Simulation summary

With DFT (r2SCAN), we obtain for a (100)-oriented half-Heusler YNiBi surface (top layer half a plane of Ni, then YBi, from the bulk band edges) an ionization potential of 3.62 eV.